DFT results

[HSE06] ZrAg2In in Fm-3m, neutral In vacancy, 32-atom cell, from the pure elements (remark: doubtful: it includes the strain energy of another functional's geometry): formation energy = 1.93 eV
[MS1] monoclinic B7P4AsSb2 in No. 8, Li_i^{0}, 42-atom cell, chemical potentials of the pure elements (remark: doubtful: it includes the strain energy of another functional's geometry): formation energy = 1.63 eV
[HSE06] tetragonal Al5RhY in No. 123, Al_Y^{0}, 56-atom cell, chemical potentials of the pure elements (remark: doubtful: it includes the strain energy of another functional's geometry): formation energy = 3.50 eV
[vdW-DF2] tetragonal VCu3S4 in No. 121, Cu_V^{0}, 32-atom cell, chemical potentials of the pure elements (remark: doubtful: it includes the strain energy of another functional's geometry): formation energy = 3.18 eV
[PBEsol] cubic MnCrV2 in No. 225, v_V^{0}, 32-atom cell, chemical potentials of the pure elements: formation energy = 4.47 eV
[PBEsol] ScInO3 in R3, neutral In vacancy (site 2 of 2), 40-atom cell, from the pure elements: formation energy = 7.82 eV
[PBEsol] monoclinic Zn5Ag7Sr in No. 5, Ag_i^{0}, 26-atom cell, chemical potentials of the pure elements (remark: doubtful: the cell, or its vacuum, may be too small for this result): formation energy = 1.74 eV
[PET-MAD-S 1.6 (machine-learned potential)] rhombohedral IrRuMo3W3 in No. 146, V_Ir^{0}, 32-atom cell, chemical potentials of the pure elements: formation energy = 3.80 eV
[BEEF-vdW] rhombohedral Cr3TaS8 in No. 166, Cr_i^{0}, 24-atom cell, chemical potentials of the pure elements (remark: doubtful: it includes the strain energy of another functional's geometry): formation energy = -1.59 eV
[r2SCAN] monoclinic PtSnO4 in No. 10, V_O^{0} (next to 2 Pt and 1 Sn), 24-atom cell, chemical potentials of the pure elements (remark: doubtful: it includes the strain energy of another functional's geometry): formation energy = 3.14 eV
[rVV10] trigonal Sn3ZrS7Te in No. 156, V_S^{0} (site 3 of 7), 36-atom cell, chemical potentials of the pure elements (remark: doubtful: this method may have relaxed the cell to another structure than the given one): formation energy = 1.26 eV
[LDA] Sn3Ge5Si4 in Cm, neutral Ge vacancy (site 3 of 5), 36-atom cell, from the pure elements (remark: doubtful: it includes the strain energy of another functional's geometry): formation energy = 2.12 eV